Calculated properties

We ran r²SCAN, against HSE06's band edges on Mn on Al's site in BaAlBO4 in Cm and found that its defect donor level below the conduction band edge is 4.03 eV, its acceptor level above the VBM is 3.02 eV and its deepest defect energy level (above the VBM or below the CBM, whichever is closer) is 3.02 eV.
We ran a hydrogen-like model (on r²SCAN's band mass) on a H interstitial (H_i) in cubic In4GeS4 in Pa-3, cubic (remark: a hydrogen-like estimate) and found that its defect donor level below the conduction band edge is 0.02 eV and its deepest defect energy level (above the VBM or below the CBM, whichever is closer) is 0.02 eV.
When Al on Ti's site in BaTi6O13 in P-1 is calculated with r²SCAN, against HSE06's band edges, the defect donor level below the conduction band edge is 3.01 eV, the deepest defect energy level (above the VBM or below the CBM, whichever is closer) is 1.30 eV and the EA − EV of the dopant is 1.30 eV.
We ran r²SCAN, against HSE06's band edges on Cr substituting for Al (Cr_Al) in monoclinic Ag2Al2Se3S in C2, monoclinic and found that its defect donor level below the conduction band edge is 1.76 eV, its acceptor level above the VBM is 1.67 eV and its deepest defect energy level (above the VBM or below the CBM, whichever is closer) is 0.83 eV.
When In substituting for Ca (In_Ca) in CF-type calcium monoaluminate is calculated with r²SCAN, against HSE06's band edges, the defect donor level below the conduction band edge is 2.13 eV, the acceptor level above the VBM is 4.70 eV and the deepest defect energy level (above the VBM or below the CBM, whichever is closer) is 2.13 eV.
When a Zn interstitial (Zn_i) in orthorhombic Mg2SnGeN4 in Pmn2_1, orthorhombic is calculated with r²SCAN, against HSE06's band edges, the defect donor level below the conduction band edge is 0.25 eV and the deepest defect energy level (above the VBM or below the CBM, whichever is closer) is 0.25 eV.
When an Ag interstitial (Ag_i) in rhombohedral Sb2SiTe4 in R-3m, rhombohedral is calculated with a hydrogen-like model (on r²SCAN+rVV10's band mass) (remark: a hydrogen-like estimate), the defect donor level below the conduction band edge is 0.00 eV and the deepest defect energy level (above the VBM or below the CBM, whichever is closer) is 0.00 eV.
When a Zn interstitial (Zn_i) in monoclinic dibarium trisilicate in P2_1, monoclinic is calculated with r²SCAN, against HSE06's band edges, the defect donor level below the conduction band edge is 2.31 eV, the acceptor level above the VBM is 5.92 eV and the deepest defect energy level (above the VBM or below the CBM, whichever is closer) is 2.31 eV.